Calculated properties

r²SCAN predicts that calcium dioxide (Pa-3) has a K_0 of 101 GPa.